Computed values

| compound | space group | theory | atomic volume [A^3/atom] |
|---|---|---|---|
| CdBe4Te5 | I-4m2 | r2SCAN+rVV10 | 25 |